Simulation summary

## indium phosphide (InP) (F-43m), ordered substitutional alloy with Sb occupying 1/8 of the P sites, neutral In8P7Sb cell of symmetry F-43m
DFT-r2SCAN results
average cell edge a reduced to the host unit cell: 5.989 angstrom